Computed values

Calculations on KCaVO₄ (potassium calcium vanadium oxide) (space group Cc) (element: K) with the filling of voids (r2SCAN) yield a number of K atoms inserted per formula unit of 1.